Simulation summary

Formula & Case & Functional & Remark & Result \\
\hline
a free-standing (112) film of 8 cation layers cut from tetragonal (P42/nmc) ZrO2 & indexed on a 3.6 × 3.6 × 5.2 Å cell, with 3 HCl taken up on each face per 37 Å² cell & r2SCAN+rVV10 & not checked against measurements; it may have no barrier to the lower form; only metastable & average cation Bader charge in cation layer 1 from the surface (averaged over both surfaces) 2.64 e; average cation Bader charge in cation layer 2 from the surface (averaged over both surfaces) 2.67 e; average cation Bader charge in cation layer 3 from the surface (averaged over both surfaces) 2.68 e; average cation Bader charge in cation layer 4 from the surface (averaged over both surfaces) 2.68 e \\
a free-standing (111) film of 3 cation layers cut from rhombohedral (R3) HfO2 & indexed on a 5.1 × 5.1 × 5.1 Å cell, bare, faces named by its polarization as cut & r2SCAN+rVV10 & not checked against measurements; the film left that phase as it relaxed, and what it became depends on the search & average net cation charge from Bader analysis in cation layer 1, counted from the face with positive bound charge 2.67 e; average net cation charge from Bader analysis in cation layer 2, counted from the face with positive bound charge 2.69 e; average net cation charge from Bader analysis in cation layer 3, counted from the face with positive bound charge 2.67 e \\
free-standing (010) slab of polar orthorhombic (Pca21) Hf₀.₅Zr₀.₅O₂ with 6 cation layers & -3% in-plane biaxial strain, no adsorbates, polar axis along [001], Hf and Zr on alternating planes & r2SCAN+rVV10 & not checked against measurements & average cation Bader charge in cation layer 1 from the surface (averaged over both surfaces) 2.59 e; average cation Bader charge in cation layer 2 from the surface (averaged over both surfaces) 2.65 e; average cation Bader charge in cation layer 3 from the surface (averaged over both surfaces) 2.66 e \\